Simulation summary

GGA-PBE gives Ti2NbN3 (Immm) a D(E) averaged from about 0.2 eV below to about 0.2 eV above E_F of 0.442 states/eV per atom. PBE+D3(BJ) gives a sheet of 1T-TiTe2 (P-3m1) (4 layers) a D(E) averaged from about 0.2 eV below to about 0.2 eV above E_F of 0.486 states/eV per atom. GGA-PBE gives the (100) face of ZrCoH3 (zirconium cobalt hydride) (Cmcm, orthorhombic) (d_slab = 7.1 Å) a D(E) averaged from about 0.2 eV below to about 0.2 eV above E_F of 0.427 states/eV per atom, a DOS spin polarization near E_F of 27.42 % and a largest local spin magnetic moment μ_spin of 0.746 μB. SCC-DFTB (tight binding) gives the (001) face of Ag (silver) (Fm-3m, cubic) (d_slab = 10.3 Å) a D(E) averaged from about 0.2 eV below to about 0.2 eV above E_F of 0.317 states/eV per atom. r²SCAN predicts that hcp cadmium(0001) (d_slab = 15.9 Å) has a D(E) averaged from about 0.2 eV below to about 0.2 eV above E_F of 0.204 states/eV per atom. GGA-PBEsol predicts that Fe4Co(110) (I4/m, tetragonal) (d_slab = 13.3 Å) has a D(E) averaged from about 0.2 eV below to about 0.2 eV above E_F of 0.806 states/eV per atom, a DOS spin polarization near E_F of -23.57 % and a largest local spin magnetic moment μ_spin of 2.929 μB. r²SCAN predicts that TiNbGeSi3 (C2) has a D(E) averaged from about 0.2 eV below to about 0.2 eV above E_F of 0.246 states/eV per atom. r²SCAN gives ordered Mo0.5W0.5Si2(100) (Cmmm, orthorhombic) (d_slab = 6.8 Å) a D(E) averaged from about 0.2 eV below to about 0.2 eV above E_F of 0.578 states/eV per atom.